compound, space group, method, remark, maximum phonon frequency without LO-TO splitting [1/cm], zero-point vibrational energy [eV/atom], phonon entropy at 298 K per mole of formula units [J/(mol K)]
Ir₂Si, "Pnma, No. 62", rev-vdW-DF2, -, 392, 0.036, 94.9
CoB, "Pnma, No. 62", rev-vdW-DF2, -, 751, 0.075, 30.9
HfBr4, C2/c, rev-vdW-DF2, has imaginary modes, 250, 0.021, 229.8
NiP, "Pbca, No. 61", rev-vdW-DF2, -, 380, 0.045, 49.1
Zr₂P, "Cmmm, No. 65", rev-vdW-DF2, -, 401, 0.038, 85.8
B2 AlRh, -, rev-vdW-DF2, -, 394, 0.042, 51.7
marcasite-type RuP₂, "Pnnm, No. 58", rev-vdW-DF2, -, 492, 0.056, 59.4
W2C, Pbcn, rev-vdW-DF2, -, 736, 0.059, 76.7
Zr₃O, "R-3c, No. 167", rev-vdW-DF2, -, 441, 0.042, 110.1
Zr₃P, "P4₂/n, No. 86", rev-vdW-DF2, -, 331, 0.035, 121.5
rock-salt VN, Fm-3m, rev-vdW-DF2, has imaginary modes, 636, 0.059, 55.6
orthorhombic SiP, Cmc21, rev-vdW-DF2, -, 532, 0.058, 42.0